Calculated properties

When TiGaO3 (R3c, rhombohedral) is calculated with SevenNet-0 (machine-learned potential), the E_form is -2.33 eV/atom. We ran PBE+U on Cu substituting for Mg (site 3 of 3) in MgZnO2 (Pm) (1 in 6) and found that its total spin moment per cell is 1 Bohr magnetons and its largest on-site spin moment is 0.703 Bohr magnetons.